First-principles data

1. hydrogen-passivated Si(111) surface with one H per outermost Si atom, surface Si atom (bonded to H and 2 Si, and to O of the adsorbate; 0.3 Å above the adsorbate-free surface's top heavy atom) beside reacted MoO2Cl2 (split into Cl2MoO (on H and Si) and O (on Si)), coverage 0.87 per nm²: PBEsol ΔSCF on r²SCAN+rVV10 geometries (remark: its lab check passed, but had no case like this; other products may be lower) silicon 2p3/2 ionisation energy referred to the adsorbate-free surface's vacuum level after calibration against a single measured line 104.96 eV, Si 2p3/2 binding energy shift relative to the substrate peak 0.83 eV
2. clean CoSi2(111) with the surface stacking sequence Si/Co/Si, surface Si atom (bonded to 3 Co and Si, and to N of the adsorbate; 0.1 Å above the adsorbate-free surface's top heavy atom) beside intact adsorbed HfCp(NMe2)3, coverage 0.91 per nm²: RPBE ΔSCF on r²SCAN+rVV10 geometries (remark: its lab check passed, but had no case like this) BE(Si 2p3/2) relative to the Fermi edge with single-line experimental calibration 99.49 eV, Si 2p3/2 binding energy shift relative to the substrate peak -0.01 eV
3. dried amorphous SiO2 substrate with exposed, strained silicon sites and 1.4 × 10¹⁴ free OH groups per cm², Si atom (in C3H7Cl2Si; bonded to C and 2 Cl, and to O of the surface) of reacted Si(nPr)Cl3 (split into C3H7Cl2Si (on O) and Cl (on Si)), coverage 0.69 per nm²: HSE06 ΔSCF on r²SCAN+rVV10 geometries (remark: its lab check passed, but had no case like this; one small patch, and a learned potential made the glass; the surface is metastable, as it has a lower form; other products may be lower) silicon 2p3/2 ionisation energy referred to the adsorbate-free surface's vacuum level after calibration against a single measured line 108.41 eV, Si 2p3/2 binding energy shift relative to the substrate peak -0.44 eV
4. (100)-oriented Si0.5Ge0.5 in the 2×1 dimer reconstruction with one chemisorbed H at every dimer atom, surface Si atom (bonded to H, Si and Ge, and to Si of the adsorbate; 0.1 Å above the adsorbate-free surface's top heavy atom) beside reacted SiF2 (inserted into a surface Ge-Si bond), coverage 0.82 per nm²: r²SCAN ΔSCF on r²SCAN+rVV10 geometries (remark: its lab check passed, but had no case like this; one random arrangement of the alloy; other products may be lower) silicon 2p3/2 ionisation energy referred to the adsorbate-free surface's vacuum level after calibration against a single measured line 104.12 eV, Si 2p3/2 binding energy shift relative to the substrate peak 0.16 eV, Si 2p3/2 core-level shift excluding final-state screening, relative to the same line of the substrate -0.21 eV, Si 2p3/2 core-level shift from the substrate line (final-state part only) 0.37 eV
5. pristine Ir(111), Si atom (in SiH; bonded to H, and to 3 Ir of the surface) of reacted SiH4 (split into SiH (on Ir) and 3 × H (on Ir)), coverage 0.98 per nm²: PBEsol ΔSCF on r²SCAN+rVV10 geometries (remark: its lab check passed, but had no case like this; other products may be lower) BE(Si 2p3/2) relative to the Fermi edge with single-line experimental calibration 99.94 eV
6. bare Pnma-NiSi(010) (shortest cell edge along b), surface Si atom (bonded to H, 4 Ni and Si; 0.1 Å above the adsorbate-free surface's top heavy atom) beside reacted HI (split into I (on Si) and H (on Si)), coverage 0.89 per nm²: RPBE ΔSCF on r²SCAN+rVV10 geometries (remark: its lab check passed, but had no case like this; the thin slab distorts; the surface is metastable, as it has a lower form; other products may be lower) BE(Si 2p3/2) relative to the Fermi edge with single-line experimental calibration 99.23 eV, Si 2p3/2 binding energy shift relative to the substrate peak -0.45 eV
7. amorphous Si3N4 with 4.3 F and 4.3 NH per nm², surface Si atom (bonded to 4 N; 3.0 Å below the surface's top heavy atom; one of 7 alike): PBEsol ΔSCF on r²SCAN+rVV10 geometries (remark: its lab check passed, but had no case like this; one small patch, and a learned potential made the glass; the surface is metastable, as it has a lower form) Si 2p3/2 ionization potential (IP, relative to vacuum, aligned to one experimental line) 106.87 eV
8. (110) surface of molybdenum with a 2×1 superstructure of oxygen in threefold hollows at half-monolayer coverage, Si atom (in F3Si; bonded to 3 F, and to O of the surface) of reacted SiF4 (split into F3Si (on O) and F (on Mo)), coverage 0.89 per nm²: PBEsol ΔSCF on r²SCAN+rVV10 geometries (remark: its lab check passed, but had no case like this; other products may be lower) BE(Si 2p3/2) relative to the Fermi edge with single-line experimental calibration 103.78 eV
9. bare C54-TiSi2(001), surface Si atom (bonded to Si and 4 Ti, and to Ta of the adsorbate; 0.1 Å below the adsorbate-free surface's top heavy atom; one of 2 alike) beside intact adsorbed TaCl5, coverage 0.64 per nm²: PBEsol ΔSCF on r²SCAN+rVV10 geometries (remark: its lab check passed, but had no case like this; the thin slab distorts; the surface is metastable, as it has a lower form; at best metastable, as a reacted form is lower) BE(Si 2p3/2) relative to the Fermi edge with single-line experimental calibration 99.17 eV, Si 2p3/2 binding energy shift relative to the substrate peak 0.02 eV
10. am-Al2O3 with a surface F concentration of 7.2 at./nm², Si atom (in F3Si; bonded to 3 F, and to O and F of the surface) of reacted SiF4 (split into F3Si (on Al, F and O) and F (on Al)), coverage 0.90 per nm²: r²SCAN ΔSCF on r²SCAN+rVV10 geometries (remark: its lab check passed, but had no case like this; one small patch, and a learned potential made the glass; the surface is metastable, as it has a lower form; other products may be lower) silicon 2p3/2 ionisation energy referred to the adsorbate-free surface's vacuum level after calibration against a single measured line 110.98 eV
11. bare MgO(100), Si atom (bonded to 3 C and Cl) of intact adsorbed SiMe3Cl, coverage 0.71 per nm²: PBEsol ΔSCF on r²SCAN+rVV10 geometries (remark: its lab check passed, but had no case like this; at best metastable, as a reacted form is lower) silicon 2p3/2 ionisation energy referred to the adsorbate-free surface's vacuum level after calibration against a single measured line 106.38 eV
12. amorphous HfO2 with 6.7 OH groups/nm², Si atom (bonded to 3 C and Cl) of intact adsorbed SiMe3Cl, coverage 0.84 per nm²: HSE06 ΔSCF on r²SCAN+rVV10 geometries (remark: its lab check passed, but had no case like this; one small patch, and a learned potential made the glass) silicon 2p3/2 ionisation energy referred to the adsorbate-free surface's vacuum level after calibration against a single measured line 106.27 eV